r²SCAN run on Pd8Ge3Si [P-6m2], on the lattice of Ni8Ge3Si finished: average DOS within approximately ±0.4 eV of the Fermi level = 0.299 states/eV per atom
rev-vdW-DF2 run on Sn4PtTe10 [P-3m1], at 6 GPa finished: average DOS within approximately ±0.4 eV of the Fermi level = 0.497 states/eV per atom
r²SCAN run on Ga2In4NSb5 [P3m1, #156] finished: average DOS within approximately ±0.4 eV of the Fermi level = 0.109 states/eV per atom
DFT-LDA run on ordered CoSn0.5Si0.5 [Imm2, #44], (100) in-plane biaxial strain of -2% finished: average DOS within approximately ±0.4 eV of the Fermi level = 0.642 states/eV per atom